Computed values

Calculations on oxygen incorporated interstitially at the asymmetric Σ75 (3 -4 0)/(2 -11 10) interface between CsCl-type NiAl grains misoriented by 52.2° (site 100 of 141, sorted from most to least stable with an ML potential, 0.81 solute atoms nm⁻²) with RPBE (remark: not checked against measurements; counted from an added atom in the bulk, though it's lower there on a host's site; may depend on the cell's size) yield a segregation energy from an interstitial site in bulk NiAl (negative if bound) of -0.20 eV.